{"formula": "brannerite-type CeTi2O6 (110) surface", "case": "on: anion", "xc": "r2SCAN+U", "anion-site hydrogen adsorption energy ΔE_ads [eV]": -0.91}
{"formula": "Bi3GaO6", "sg": "Cmc21", "case": "(130) surface", "xc": "DFT-r2SCAN", "anion-site hydrogen adsorption energy ΔE_ads [eV]": 0.35}
{"formula": "AgNbO4", "sg": "P-1", "case": "(11-1) surface", "xc": "DFT-r2SCAN", "anion-site hydrogen adsorption energy ΔE_ads [eV]": -1.99}
{"formula": "Ba4Ni3O10", "sg": "Cmce", "case": "(010) surface, on: anion", "xc": "DFT-r2SCAN", "anion-site hydrogen adsorption energy ΔE_ads [eV]": -1.64}
{"formula": "CdVO3", "sg": "P21/c", "case": "(10-1) surface, on: anion", "xc": "r2SCAN+U", "anion-site hydrogen adsorption energy ΔE_ads [eV]": -0.86}
{"formula": "Li4NiSn4O12 (001) surface", "sg": "P21, No. 4", "xc": "DFT-r2SCAN", "anion-site hydrogen adsorption energy ΔE_ads [eV]": -2.13}
{"formula": "Gd4NiHf2O12 (111) surface", "sg": "P-1, No. 2", "case": "on: anion", "xc": "DFT-r2SCAN", "anion-site hydrogen adsorption energy ΔE_ads [eV]": -2.59}
{"formula": "PbGeO4 (001) surface", "sg": "I41/a, No. 88", "case": "on: anion", "xc": "DFT-r2SCAN", "anion-site hydrogen adsorption energy ΔE_ads [eV]": -1.74}
{"formula": "NiTi11O24 (100) surface", "sg": "Cmmm, No. 65", "case": "on: anion", "xc": "r2SCAN+U", "anion-site hydrogen adsorption energy ΔE_ads [eV]": -2.79}
{"formula": "Ni17Rh2O20 (11-6) surface", "sg": "P-1, No. 2", "case": "on: anion", "xc": "r2SCAN+U", "anion-site hydrogen adsorption energy ΔE_ads [eV]": -0.76}
{"formula": "Ti3WO9 (100) surface", "sg": "C2, No. 5", "case": "on: anion", "xc": "r2SCAN+U", "anion-site hydrogen adsorption energy ΔE_ads [eV]": -0.90}
{"formula": "MnTiO4", "sg": "Cmmm", "case": "(100) surface, on: anion", "xc": "r2SCAN+U", "anion-site hydrogen adsorption energy ΔE_ads [eV]": -2.76}